Within PBEsol, MgSnP2O8 (C2/m) is found to have a conduction-band effective mass of 0.55 m₀.

NaLi2AgI4 (I-42m) was studied in LDA, where its conduction-band effective mass equals 0.30 m₀.

Within PBEsol, Ca3S5O (Imm2) is found to have a conduction-band effective mass of 0.31 m₀.

Within N12, CsCaMnCl6 (C2) (remark: doubtful) is found to have a conduction-band effective mass of 7.92 m₀.

Within r2SCAN, MgCu2SiS2Te2 (Fmm2) is found to have a conduction-band effective mass of 0.28 m₀.

HfSiGe5C7 (Cm) was studied in PBEsol, where its conduction-band effective mass equals 0.41 m₀.

Within r2SCAN, NaHg2GaO4 (I-42m) is found to have a conduction-band effective mass of 0.11 m₀.

Cu2LaSbO2SSe (Imm2) was studied in vdW-DF-cx, where its conduction-band effective mass equals 0.40 m₀.

BSe (P-3m1) was studied in LDA+SOC, where its conduction-band effective mass equals 0.35 m₀.

Within r2SCAN, Be2Zn3SSe4 (Imm2) is found to have a conduction-band effective mass of 0.20 m₀.

ordered Cd0.4Hg0.2Zn0.4S (Cm) was studied in PBEsol, where its conduction-band effective mass equals 0.11 m₀.

Within mBEEF, CaPb2SnTe4 (P2/m) (remark: doubtful) is found to have a conduction-band effective mass of 0.13 m₀.

Within HISS, a sheet of USeO5 (P21/m) (1 layer) is found to have a conduction-band effective mass of 4.35 m₀.

Au2BrI (P42cm) was studied in HISS, where its conduction-band effective mass equals 0.45 m₀.

Within rMS-RPBEl, Zn2HfGeO6 (R3) is found to have a conduction-band effective mass of 0.31 m₀.

Within HSE06, SbAlTe3 (P2_1/m) (remark: doubtful: the gap is so narrow that the bands may be inverted) is found to have a conduction-band effective mass of 0.21 m₀.

Cu2Bi2O2SSe (P4mm) was studied in HISS, where its conduction-band effective mass equals 0.32 m₀.

Ca2PtO4 (Pbam) was studied in LDA, where its conduction-band effective mass equals 1.00 m₀.

Within HSE06, Rb2CaZn2Se2S2 (Cm) is found to have a conduction-band effective mass of 0.26 m₀.

Ca5MgTeS5 (Cm) was studied in r2SCAN (remark: doubtful), where its conduction-band effective mass equals 0.44 m₀.

Within r2SCAN, HfCrFeAl (F-43m) is found to have a conduction-band effective mass of 1.48 m₀.

Within r2SCAN, ordered Mg0.25Hg0.25Zn0.5Te0.25Se0.75 (Cm) is found to have a conduction-band effective mass of 0.13 m₀.

Within r2SCAN, SrMg2CrN4 (Pmn21) (remark: doubtful) is found to have a conduction-band effective mass of 2.47 m₀.

AcZnPO (P4/nmm) was studied in r2SCAN+D3(BJ), where its conduction-band effective mass equals 0.25 m₀.